We ran r2SCAN meta-GGA on Sc2Rh4Pt2B (I4/mmm, no. 139) and found that its EFG asymmetry parameter η at the Rh site is 0.62.
When V_{Ta} in double perovskite Sr2InTaO6 is calculated with r2SCAN with HSE06 band edges, the (3+/2+) charge transition level above the VBM is 1.09 eV and the (3+/2+) charge transition level below the CBM is 4.75 eV.
We ran r2SCAN meta-GGA on La5Sc (P-62m) and found that its electric field gradient Vzz at Sc is -0.06 ×10²¹ V/m², its Sc quadrupolar coupling constant CQ (absolute value) is 0.323 MHz and its highest Sc NQR frequency is 0.069 MHz.
When ScPt2In7 (I4/mmm, no. 139) is calculated with r2SCAN meta-GGA, the electric field gradient Vzz at Pt is -1.55 ×10²¹ V/m² and the EFG asymmetry parameter η at the Pt site is 0.00.
When O vacancy in Sc3Ga5O12 (Ia-3d) (in the growth that favours it most) is calculated with r2SCAN with HSE06 band edges (remark: further charges may be stable), the defect formation energy of the +2 charge state for EF at the valence band edge is -5.42 eV.
We ran r2SCAN meta-GGA on the Mössbauer hyperfine parameters of 193Ir in SrNiIr2Ga4 (R-3m, no. 166) and found that its QS(Ir) is 0.28 mm/s, its electric field gradient Vzz at Ir is 1.84 ×10²¹ V/m² and its EFG asymmetry parameter η at the Ir site is 0.00.
When Mn3SiS2F6 (C2) is calculated with r2SCAN+U, the electron effective mass along a direction 3° from [001] is 0.37 m₀, the electron m* (∥ b) is 0.88 m₀ and the electron effective mass at 3° from the normal to the bc plane is 0.99 m₀.
When LiAlB2O5 (C2/c, no. 15) (T/K = 300) is calculated with r2SCAN meta-GGA, the lattice thermal conductivity is 3.0 W/mK, the isotopically pure κph is 3.1 W/mK, the lattice thermal conductivity κL for 100 nm grains is 2.5 W/mK, the thermal diffusivity due to phonons is 1.4 mm²/s and the heat-capacity-weighted anharmonic phonon linewidth as a percentage of frequency is 2.5.
We ran r2SCAN+rVV10 on Ba2InAlSe5 (Cmc2_1, no. 36) and found that its square root of the per-axis mean-square displacement (MSD) of Ba at 298 K is 0.114 angstrom, its square root of the per-axis mean-square displacement (MSD) of In at 298 K is 0.125 angstrom, its square root of the per-axis mean-square displacement (MSD) of Al at 298 K is 0.110 angstrom and its square root of the per-axis mean-square displacement (MSD) of Se at 298 K is 0.117 angstrom.
We ran r2SCAN + SOC on PbTcI6 (C2/m, no. 12) and found that its magnetic anisotropy constant K is 1.51 MJ/m³ and its magnetocrystalline energy is 3.4 meV per magnetic atom.
We ran r2SCAN meta-GGA on the Mössbauer hyperfine parameters of 193Ir in Mg2Ir2Ge3 (C2/m, no. 12) and found that its QS(Ir) is -0.87 mm/s, its electric field gradient Vzz at Ir is -5.62 ×10²¹ V/m² and its EFG asymmetry parameter η at the Ir site is 0.02.
We ran r2SCAN+rVV10 on B2S2O9 (C2) and found that its u_rms(O) along a at 298 K is 0.090 angstrom, its b-axis RMS displacement of O at 298 K is 0.087 angstrom and its √⟨u_c²⟩ of O at 298 K is 0.102 angstrom.